DFT results

Crystal	Case	Functional	Remark	Energy of the crystal that it was cut from relative to the bulk α (corundum, R-3c) phase [meV per cation]
a free-standing (001) film of 2 cation layers cut from θ (C2/m) Al2O3	indexed on a 11.8 × 2.9 × 5.6 Å cell, bare	one-shot HSE06 on r²SCAN+rVV10 orbitals and geometries	not checked against measurements	45.1